Simulation summary

1. interstitial Zn near the amorphous-SiO2-on-amorphous-InGaZnO4 interface (model 2), within amorphous SiO2, 0.7 Å off interface 1, attached to 4 O in charge state q = +2, to 4 O in charge state q = 0: r2SCAN meta-GGA (remark: one site in one model; a metastable level in HSE06; includes a wider rearrangement of the stack; the same calculation in HSE06 missed its lab check) transition level above valence band of amorphous InGaZnO4 (+1/0) 1.19 eV